Calculated properties

[DFT-r2SCAN] Ru2Si in Fm-3m: energy of formation = -0.14 eV/atom
[DFT-PBEsol] Rb₂CdGeSe₄ in I4̄: energy of formation = -0.77 eV/atom
[rMS-RPBEl] Ba₂PdTe in R3̄m: energy of formation = -1.07 eV/atom
[DFT-r2SCAN] Ti₄InP₃ in P6₃/mmc: energy of formation = -1.02 eV/atom
[r²SCAN+rVV10] HgSnSTe in I4̄m2: energy of formation = -0.22 eV/atom
[DFT-r2SCAN] Fe₅Pt₆Ni in Cmmm: energy of formation = -0.33 eV/atom
[DFT-PBEsol] Sr₃SnGe₅P₆ in Cm: energy of formation = -0.46 eV/atom
[PET-OMat-S (machine-learned potential)] CoSi₂ (cobalt disilicide) in C2/m: energy of formation = -0.36 eV/atom; vs expt.: CoSi2 (Fm-3m): formation enthalpy = -24.6 kcal/mol (298 K)